Calculated properties

monoclinic InGaZnO₄ (P2/m), W-Ga pair (WIn–GaZn), with an ordered cation distribution, In sublattice site surrounded by 6 O at 2.19 Å on average, net spin moment 1 μB when the charge is +3 and 2 μB when it is +2 by DD-r²SCAN (remark: the pair isn't bound at some charges; the carrier changes its orbital on the way; such barriers missed their lab check, and real ones can be far lower) -> Marcus barrier height for electron trapping at the defect with charge +3 0.01 eV, Eb (Marcus), hole capture, q = +2 0.74 eV
corundum (Al₂O₃), As-on-O substitution (AsO), M_tot = 0 μ_B at q = +1, M_tot = 1 μ_B at q = 0 by HISS (remark: a lower electronic state was found; other motions may carry the capture; one vibration describes it poorly; such barriers missed their lab check, and real ones can be far lower) -> Eb (Marcus), hole capture, q = 0 0.51 eV
monoclinic ZrO₂ (P2₁/c), Tc-on-Zr substitution (TcZr), M_tot = 3 μ_B at q = 0, M_tot = 2 μ_B at q = -1 by r2SCAN (remark: such barriers missed their lab check, and real ones can be far lower) -> Marcus barrier height for electron trapping at the defect with charge 0 0.00 eV
cubic Sc₂O₃ (Ia3̄), Zr-on-Sc substitution (ZrSc), Sc sublattice position coordinated by 6 O atoms, mean separation 2.12 Å, total spin magnetization 1 μB (charge state 0), 0 μB (charge state -1) by r2SCAN (remark: one charge is never the lowest (negative U); from an extrapolated curve; such barriers missed their lab check, and real ones can be far lower) -> Marcus barrier height for electron trapping at the defect with charge 0 0.18 eV
diamond cubic Si, B-Au pair (BSi–AuSi), M_tot = 1 μ_B at q = +1, M_tot = 2 μ_B at q = 0 by DD-r²SCAN (remark: the spin is unsure; such barriers missed their lab check, and real ones can be far lower) -> Marcus barrier height for electron trapping at the defect with charge +1 2.19 eV, Eb (Marcus), hole capture, q = 0 0.09 eV
HfZrO₄ (Pc), native O interstitial (Oᵢ), M_tot = 1 μ_B at q = +1, M_tot = 0 μ_B at q = 0 by DD-r²SCAN (remark: one charge is never the lowest (negative U); the carrier changes its orbital on the way; the host also self-traps holes; such barriers missed their lab check, and real ones can be far lower) -> Eb (Marcus), hole capture, q = 0 0.00 eV
anatase TiO2 (I41/amd), Cr on Ti's site, net spin 2 μB at charge +2 and 1 μB at charge +1 by r2SCAN (remark: the same atoms are lower as another defect; the spin is unsure; from an extrapolated curve; such barriers missed their lab check, and real ones can be far lower) -> Marcus barrier height for electron trapping at the defect with charge +2 0.73 eV
h-BN (P6₃/mmc), Mg-on-B substitution (MgB), M_tot = 2 μ_B at q = +1, M_tot = 1 μ_B at q = 0 by DD-r²SCAN (remark: it has rearranged away from the named sites; such barriers missed their lab check, and real ones can be far lower) -> Eb (Marcus), hole capture, q = 0 0.30 eV
diamond-cubic Ge (Fd3̄m), N-C pair (NGe–CGe), total spin moment of 0 μB in the -1 charge state and 1 μB in the -2 charge state, with a metastable structure in the -1 charge state by DD-r²SCAN (remark: it has rearranged away from the named sites; one charge is never the lowest (negative U); depends on the cell's size; such barriers missed their lab check, and real ones can be far lower) -> Marcus barrier height for electron trapping at the defect with charge -1 0.39 eV
4H-SiC (P6₃mc), H-vacancy pair (Hᵢ–V(C)), C site with quasi-cubic stacking, spin magnetic moments of 1 μB in the +2 charge state and 0 μB in the +1 charge state, with the +2 state in a metastable atomic configuration by DD-r²SCAN (remark: one charge is never the lowest (negative U); such barriers missed their lab check, and real ones can be far lower) -> Marcus barrier height for electron trapping at the defect with charge +2 0.94 eV, classical h⁺ capture barrier (CCD curve crossing, q_initial = +1) 0.00 eV, Eb (Marcus), hole capture, q = +1 0.00 eV
wurtzite AlN (P6₃mc), vacancy-Ge pair (VN–GeAl), total spin moment of 0 μB in the 0 charge state and 1 μB in the -1 charge state, with a metastable structure in the 0 charge state by HSE06 (remark: one charge is never the lowest (negative U); such barriers missed their lab check, and real ones can be far lower) -> Marcus barrier height for electron trapping at the defect with charge 0 0.00 eV
hafnon (HfSiO₄), B-on-Si substitution (BSi), M_tot = 1 μ_B at q = 0, M_tot = 0 μ_B at q = -1 by HISS (remark: the carrier changes its orbital on the way; such barriers missed their lab check, and real ones can be far lower) -> Eb (Marcus), hole capture, q = -1 0.00 eV
hexagonal GaN, F-P pair (Fᵢ–P(N)), total spin moment of 0 μB in the +3 charge state and 1 μB in the +2 charge state, with a metastable structure in the +3 charge state by r2SCAN (remark: it has rearranged away from the named sites; one charge is never the lowest (negative U); one charge would lose its carrier to a band; such barriers missed their lab check, and real ones can be far lower) -> Marcus barrier height for electron trapping at the defect with charge +3 2.10 eV, classical h⁺ capture barrier (CCD curve crossing, q_initial = +2) 0.34 eV, Eb (Marcus), hole capture, q = +2 0.33 eV
rutile GeO₂, Hg-on-Ge substitution (HgGe), M_tot = 1 μ_B at q = +1, M_tot = 2 μ_B at q = 0 by r2SCAN (remark: one charge would lose its carrier to a band; the carrier changes its orbital on the way; from an extrapolated curve; such barriers missed their lab check, and real ones can be far lower) -> Marcus barrier height for electron trapping at the defect with charge +1 1.20 eV, Eb (Marcus), hole capture, q = 0 0.21 eV
antiferrodistortive SrTiO₃, Ir-on-Ti substitution (IrTi), M_tot = 3 μ_B at q = +2, M_tot = 2 μ_B at q = +1 by HISS (remark: depends on the cell's size; may include a distortion of the host itself; such barriers missed their lab check, and real ones can be far lower) -> Marcus barrier height for electron trapping at the defect with charge +2 0.66 eV, classical h⁺ capture barrier (CCD curve crossing, q_initial = +1) 0.09 eV, Eb (Marcus), hole capture, q = +1 0.07 eV
orthorhombic Si₂N₂O (Cmc2₁), Ni-on-Si substitution (NiSi), M_tot = 3 μ_B at q = -1, M_tot = 2 μ_B at q = -2 by HISS (remark: such barriers missed their lab check, and real ones can be far lower) -> Marcus barrier height for electron trapping at the defect with charge -1 2.23 eV, classical h⁺ capture barrier (CCD curve crossing, q_initial = -2) 2.06 eV, Eb (Marcus), hole capture, q = -2 1.87 eV
monoclinic HfO₂ (P2₁/c), vacancy-S pair (VO–SO), first O site 3-coordinate by Hf, mean 2.08 Å, second O site 3-coordinate by Hf, mean 2.08 Å, spin-only moments 1 μB (charge +3) and 0 μB (charge +2), charge +3 in a higher-lying local minimum by DD-r²SCAN (remark: it has rearranged away from the named sites; one charge is never the lowest (negative U); the host also self-traps holes; such barriers missed their lab check, and real ones can be far lower) -> Eb (Marcus), hole capture, q = +2 0.00 eV
α-quartz SiO₂, P-B pair (PSi–BSi), total spin moment of 1 μB in the +1 charge state and 0 μB in the 0 charge state, with a metastable structure in the 0 charge state by DD-r²SCAN (remark: the carrier changes its orbital on the way; such barriers missed their lab check, and real ones can be far lower) -> Eb (Marcus), hole capture, q = 0 0.00 eV
zinc-blende GaP (F-43m), interstitial P, net spin 1 μB at charge 0 and 0 μB at charge -1 by r2SCAN (remark: other motions may carry the capture; such barriers missed their lab check, and real ones can be far lower) -> Marcus barrier height for electron trapping at the defect with charge 0 0.31 eV, Eb (Marcus), hole capture, q = -1 0.49 eV
zinc-blende GaAs (F4̄3m), H-vacancy pair (Hᵢ–V(As)), m = 0 μB (q = 0) and 1 μB (q = -1), metastable geometry for q = 0 and -1 by r2SCAN (remark: one charge is never the lowest (negative U); the carrier changes its orbital on the way; from an extrapolated curve; such barriers missed their lab check, and real ones can be far lower) -> Marcus barrier height for electron trapping at the defect with charge 0 0.09 eV, classical h⁺ capture barrier (CCD curve crossing, q_initial = -1) 1.16 eV, Eb (Marcus), hole capture, q = -1 0.19 eV
bixbyite In₂O₃, Os-on-In substitution (OsIn), at the In site with 6 O neighbors (average distance 2.18 Å), spin moment 2 μB in the +3 charge state and 3 μB in the +2 charge state, with the +3 charge state in a metastable structure by DD-r²SCAN (remark: such barriers missed their lab check, and real ones can be far lower) -> Marcus barrier height for electron trapping at the defect with charge +3 1.23 eV